LDA gives a (0001)-oriented surface of corundum-type Ga2O3 (thickness t = 6.7 Å) an E_surf of 1.47 J m⁻².
vdW-DF-cx predicts that a (010)-oriented surface of monoclinic ScBi2S4Cl [C2/m] (thickness t = 9.8 Å) (remark: doubtful: it includes the strain energy of another functional's geometry) has an E_surf of 0.87 J m⁻².
GGA-PBEsol predicts that a (100)-oriented surface of orthorhombic CoGe [Pnma] (thickness t = 10.7 Å) has an E_surf of 2.58 J m⁻².
r²SCAN gives a (101)-oriented surface of tetragonal W2Co [I4/mcm] (thickness t = 7.4 Å) an E_surf of 3.63 J m⁻².
HSE predicts that a (110)-oriented surface of orthorhombic ScPd [Cmcm] (thickness t = 9.4 Å) (remark: doubtful: it includes the strain energy of another functional's geometry) has an E_surf of 1.50 J m⁻².
GGA-PBEsol gives a (110)-oriented surface of tetragonal HfTi3C2N2 [P4mm] (thickness t = 4.4 Å) an E_surf of 1.72 J m⁻².
r²SCAN+rVV10 gives a (11-20)-oriented surface of rhombohedral PtNiF2 [R-3m] (thickness t = 7.0 Å) an E_surf of 1.04 J m⁻².
GGA-PBEsol predicts that a (110)-oriented surface of tetragonal ordered AgCl0.5Br0.5 [I-42d] (thickness t = 10.6 Å) has an E_surf of 0.06 J m⁻².
optB86b-vdW predicts that the (110) surface of InAlAsSb [Pmn21] (15.0 Å film) (remark: doubtful: it includes the strain energy of another functional's geometry) has an E_surf of 0.59 J m⁻².
r²SCAN+D3(BJ)-ATM gives a (11-20)-oriented surface of rhombohedral Sc6BiO12 [R-3] (thickness t = 9.4 Å) an E_surf of 1.51 J m⁻².
EAM (force field) gives a (010)-oriented surface of orthorhombic W3Ag [Immm] (thickness t = 8.8 Å) an E_surf of 1.80 J m⁻².
HSEsol gives a (110)-oriented surface of monoclinic HgPb2Br4 [C2/m] (thickness t = 12.7 Å) (remark: doubtful: it includes the strain energy of another functional's geometry) an E_surf of 0.16 J m⁻².
HSE predicts that a (101)-oriented surface of tetragonal Ti5Rh4Pd [P4/mmm] (thickness t = 11.5 Å) (remark: doubtful: it includes the strain energy of another functional's geometry) has an E_surf of 2.06 J m⁻².
GGA-PBEsol gives the (100) surface of NaMg2AlSe4 [I-42m] (9.4 Å film) an E_surf of 0.61 J m⁻².
HSE predicts that a (010)-oriented surface of orthorhombic Cd3Se2Te [Imm2] (thickness t = 19.8 Å) has an E_surf of 0.32 J m⁻².
vdW-DF3-opt1 gives a (100)-oriented surface of tetragonal Ta2WB2 [P4/mbm] (thickness t = 15.2 Å) (remark: doubtful: it includes the strain energy of another functional's geometry) an E_surf of 4.04 J m⁻².
r²SCAN predicts that the (001) surface of Au6Ag5Ge [Immm] (12.2 Å film) has an E_surf of 1.04 J m⁻².
BEEF-vdW predicts that the (001) surface of Ca2BiF [P21/c] (10.3 Å film) (remark: doubtful: it includes the strain energy of another functional's geometry) has an E_surf of 0.35 J m⁻².
GGA-PBEsol gives a (100)-oriented surface of monoclinic SrCeI4 [C2/c] (thickness t = 4.2 Å) an E_surf of 0.33 J m⁻².
SOGGA gives a (11-20)-oriented surface of rhombohedral MgYRh4Sb2 [R-3m] (thickness t = 11.1 Å) (remark: doubtful: it includes the strain energy of another functional's geometry) an E_surf of 1.37 J m⁻².
LDA+U predicts that the (010) surface of CsZnAs [C2/m] (10.4 Å film) (remark: doubtful: it includes the strain energy of another functional's geometry) has an E_surf of 0.54 J m⁻².
PET-MAD-S 1.6 (machine-learned potential) gives a (101)-oriented surface of tetragonal NbPd [P4/mmm] (thickness t = 11.5 Å) an E_surf of 2.25 J m⁻².
r²SCAN gives a (010)-oriented surface of orthorhombic YRhGa [Pnma] (thickness t = 6.4 Å) an E_surf of 1.43 J m⁻².
MS-B86bl predicts that the (001) surface of FeCo3Ge [Cmcm] (7.9 Å film) (remark: doubtful: it includes the strain energy of another functional's geometry) has an E_surf of 2.08 J m⁻².
optPBE-vdW gives a (100)-oriented surface of orthorhombic Mo2Co3Si4 [Imm2] (thickness t = 7.7 Å) (remark: doubtful: it includes the strain energy of another functional's geometry) an E_surf of 2.10 J m⁻².
GGA-PBEsol gives a (10-10)-oriented surface of rhombohedral Y2PtTe [R-3m] (thickness t = 10.6 Å) an E_surf of 1.18 J m⁻².
r²SCAN gives the (11-20) surface of rhombohedral KO3I [R3m] (6.2 Å film) an E_surf of 0.19 J m⁻².
SevenNet-l3i5 (machine-learned potential) predicts that the (100) surface of Ta4Mo3 [C2/m] (15.2 Å film) has an E_surf of 2.36 J m⁻².
HISS gives a (11-20)-oriented surface of trigonal BaYPd2Ga2 [P-3m1] (thickness t = 6.8 Å) (remark: doubtful: it includes the strain energy of another functional's geometry) an E_surf of 1.00 J m⁻².
HSE gives a (110)-oriented surface of tetragonal Rh4PdAl5 [P4/mmm] (thickness t = 6.3 Å) (remark: doubtful: it includes the strain energy of another functional's geometry) an E_surf of 1.97 J m⁻².
r²SCAN gives a (311)-oriented surface of cubic Pd2Si [Fm-3m] (thickness t = 11.9 Å) an E_surf of 1.57 J m⁻².
HSE gives a (11-20)-oriented surface of rhombohedral Sc4Pt2AuAg [R-3m] (thickness t = 11.7 Å) (remark: doubtful: it includes the strain energy of another functional's geometry) an E_surf of 1.22 J m⁻².